Calculations on the neutral V_In defect (11-fold site) in Au4In6Rb (space group P-6m2, no. 187) (supercell of 33 atoms) with DFT (r2SCAN) yield an average outward displacement of the defect's nearest neighbors of -0.055 Å and a maximum host-atom displacement Δr_max of 0.191 Å.

Calculations on the neutral V_Al defect in AlC2Nb3 (space group P63/mmc, no. 194) (supercell of 48 atoms) with DFT (r2SCAN) yield an average outward displacement of the defect's nearest neighbors of -0.010 Å and a maximum host-atom displacement Δr_max of 0.079 Å.

With DFT (r2SCAN), we obtain for a neutral O vacancy in rock-salt SrO (space group Fm-3m) (32-atom cell) an average outward displacement of the defect's nearest neighbors of 0.063 Å and a maximum host-atom displacement Δr_max of 0.063 Å.

Calculations on the neutral V_Te defect in CsO6SeTe (space group Imma, no. 74) (supercell of 36 atoms) with DFT-PBE yield an average outward displacement of the defect's nearest neighbors of 0.123 Å and a maximum host-atom displacement Δr_max of 0.321 Å.

With PBE+D3(BJ), we obtain for the neutral V_Sb defect (5-fold site) in S3Sb2 (space group C2/m, no. 12) (supercell of 30 atoms) an average outward displacement of the defect's nearest neighbors of 0.067 Å and a maximum host-atom displacement Δr_max of 0.893 Å.

With DFT-PBEsol, we obtain for the neutral P_In defect (site 3 of 4) in Al2In4PSb5 (space group P3m1, no. 156) (supercell of 36 atoms) an average outward displacement of the defect's nearest neighbors of -0.097 Å and a maximum host-atom displacement Δr_max of 0.130 Å.

Calculations on the neutral S_Se defect (next to 2 Hg and 2 Mg) in HgMg3S2Se2 (space group Pmm2, no. 25) (supercell of 32 atoms) with DFT-PBE yield an average outward displacement of the defect's nearest neighbors of -0.090 Å and a maximum host-atom displacement Δr_max of 0.108 Å.

Calculations on the neutral Mo_W defect in ordered W0.5Mo0.5N (space group P3m1, no. 156) (biaxial ε∥ = +1% on (0001), 36 atoms/cell) with DFT-PBE yield an average outward displacement of the defect's nearest neighbors of 0.032 Å and a maximum host-atom displacement Δr_max of 0.036 Å.

Calculations on a neutral Ni vacancy in TiNiCu (space group I4mm) (27-atom cell) with DFT-PBE yield an average outward displacement of the defect's nearest neighbors of -0.018 Å and a maximum host-atom displacement Δr_max of 0.035 Å.

Calculations on the neutral Ti_Zr defect (next to 6 Pt, 5 Si, 2 Ti and 2 Zr) in Pt4Si4TiZr3 (space group Pm, no. 6) (supercell of 24 atoms) with DFT (r2SCAN) yield an average outward displacement of the defect's nearest neighbors of -0.023 Å and a maximum host-atom displacement Δr_max of 0.063 Å.

With DFT (r2SCAN), we obtain for a neutral Mn vacancy in B20 MnSi (space group P213) (32-atom cell) an average outward displacement of the defect's nearest neighbors of -0.049 Å and a maximum host-atom displacement Δr_max of 0.196 Å.

Calculations on a neutral Te vacancy in CdTe (space group P3m1) (36-atom cell) with DFT-PBE yield an average outward displacement of the defect's nearest neighbors of -0.321 Å and a maximum host-atom displacement Δr_max of 0.821 Å.

With DFT-PBE, we obtain for the neutral As_In defect in AsGa5InP5 (space group P3m1, no. 156) (supercell of 48 atoms) an average outward displacement of the defect's nearest neighbors of 0.009 Å and a maximum host-atom displacement Δr_max of 0.126 Å.

With PBE+D3(BJ), we obtain for the neutral Se_W defect (site 4 of 4) in ordered WSe1.75Te0.25 (space group Cm, no. 8) (supercell of 24 atoms) an average outward displacement of the defect's nearest neighbors of 0.189 Å and a maximum host-atom displacement Δr_max of 0.570 Å.

With DFT (r2SCAN), we obtain for the neutral Nb_Sb defect in BiNb6Sb (space group Pm-3, no. 200) (supercell of 32 atoms) an average outward displacement of the defect's nearest neighbors of -0.017 Å and a maximum host-atom displacement Δr_max of 0.021 Å.

Calculations on the neutral V_Sn defect in InSnSr (space group P63/mmc, no. 194) (supercell of 36 atoms) with DFT (r2SCAN) yield an average outward displacement of the defect's nearest neighbors of -0.390 Å and a maximum host-atom displacement Δr_max of 0.540 Å.

Calculations on the neutral V_O defect (site 1 of 4) in GeHfO8Ti2 (space group Cmm2, no. 35) (supercell of 24 atoms) with DFT-PBEsol yield an average outward displacement of the defect's nearest neighbors of 0.087 Å and a maximum host-atom displacement Δr_max of 0.352 Å.

Calculations on the neutral V_Se defect in zinc-blende HgSe (supercell of 32 atoms) with DFT-PBEsol yield an average outward displacement of the defect's nearest neighbors of -0.077 Å and a maximum host-atom displacement Δr_max of 0.831 Å.

Calculations on the neutral V_Ga defect (site 6 of 7) in ordered In0.125Ga0.875As (space group P1, no. 1) (supercell of 32 atoms) with DFT-PBEsol yield an average outward displacement of the defect's nearest neighbors of -0.267 Å and a maximum host-atom displacement Δr_max of 0.310 Å.

With DFT-PBE, we obtain for a neutral Nb-on-Ta antisite in TaNbO5 (space group Pm) (28-atom cell) an average outward displacement of the defect's nearest neighbors of 0.001 Å and a maximum host-atom displacement Δr_max of 0.038 Å.

Calculations on the neutral Al_Cu defect in AlCu (space group R-3m, no. 166) (supercell of 32 atoms) with DFT-PBEsol yield an average outward displacement of the defect's nearest neighbors of 0.026 Å and a maximum host-atom displacement Δr_max of 0.078 Å.

Calculations on the neutral Ni_Se defect in sederholmite (NiSe) (supercell of 32 atoms) with DFT (r2SCAN) yield an average outward displacement of the defect's nearest neighbors of 0.005 Å and a maximum host-atom displacement Δr_max of 0.110 Å.

Calculations on the neutral V_Ti defect (site 2 of 3) in Al2C4Mo3Ti3 (space group P3m1, no. 156) (supercell of 48 atoms) with DFT-PBE yield an average outward displacement of the defect's nearest neighbors of -0.006 Å and a maximum host-atom displacement Δr_max of 0.172 Å.

With DFT-PBEsol, we obtain for a neutral Ti vacancy in cubic SrTiO3 (space group Pm-3m) (35-atom cell) an average outward displacement of the defect's nearest neighbors of 0.117 Å and a maximum host-atom displacement Δr_max of 0.177 Å.